rev-vdW-DF2 gives the reaction HfCpN* → Hf(Cp)* + N* on Hf/N-terminated HfN(100) a Hf-N distance in the transition state (breaking bond) of 3.11 Å, a magnitude of the transition state's imaginary frequency (rigid slab) of 10 cm-1, a net Bader charge on the adsorbate in the transition state of -0.89 e and a zero-point correction to the forward barrier of 0.00 eV.